Calculated properties

Ge$_{3}$Si$_{2}$ (No. 141); GFN1-xTB (tight binding); lowest optical phonon at the zone centre (negative if imaginary): 56.33 cm⁻¹